Simulation summary

Within optB86b-vdW, MoWTe3Se (Pm) is found to have a magnetic moment per atom of 0.00 μB per atom.
BiCa3Br3 (Pm-3m) was studied in r2SCAN+rVV10, where its hole effective mass in the heaviest direction equals 0.47 m0, its splitting between the top two valence bands at the VBM equals 0.00 eV, its minimum energy separation to the next conduction band for states near the CBM equals 0.00 eV, its closest approach in energy of the top valence band to the next lower band around the VBM equals 0.00 eV, its m*_max (electrons and holes, all directions) equals 0.53 m0 and its max(m*_DOS,e, m*_DOS,h) equals 1.28 m0.
Within r2SCAN meta-GGA, CoMoB (Pnma) is found to have a 58.4 nm reflectivity calculated with time-dependent DFT of 28.0 %, a 30.4 nm reflectivity calculated with time-dependent DFT of 2.15 %, an absorption length at 58.4 nm (TDDFT) of 5.9 nm and an absorption length at 30.4 nm (TDDFT) of 9.3 nm.
cubic perovskite rubidium calcium fluoride was studied in r2SCAN+rVV10, where its magnetic moment per atom equals 0.00 μB per atom.